Calculated properties

crystal & system & theory & energy relative to the unstrained structure [meV per atom] & axial stress under uniaxial loading (tensile positive) [GPa] \\
\hline
paraelectric CsH$_{2}$PO$_{4}$ & -3% [001] uniaxial strain & r²SCAN & 1.488 & -1.163 \\